DFT results

tetragonal La5RhZn4 (space group #123) was studied in DFT (r2SCAN), where its mean Bader effective charge QB of La equals 1.17 e, its mean Bader effective charge QB of Rh equals -1.54 e and its mean Bader effective charge QB of Zn equals -1.08 e.
orthorhombic KCu4Cl7 (space group #31) was studied in r²SCAN+U+rVV10, where its mean Bader effective charge QB of K equals 0.90 e, its mean Bader effective charge QB of Cu equals 0.81 e and its mean Bader effective charge QB of Cl equals -0.59 e.
tetragonal Sr3Cu2Sc2O5S2 (space group #139) was studied in DFT (r2SCAN), where its mean Bader effective charge QB of Sr equals 1.57 e, its mean Bader effective charge QB of Cu equals 0.42 e, its mean Bader effective charge QB of Sc equals 2.03 e, its mean Bader effective charge QB of O equals -1.44 e and its mean Bader effective charge QB of S equals -1.19 e.
tetragonal CaRhPt2B (space group #123) was studied in DFT (r2SCAN), where its mean Bader effective charge QB of Ca equals 1.39 e, its mean Bader effective charge QB of Rh equals -0.30 e, its mean Bader effective charge QB of Pt equals -0.62 e and its mean Bader effective charge QB of B equals 0.14 e.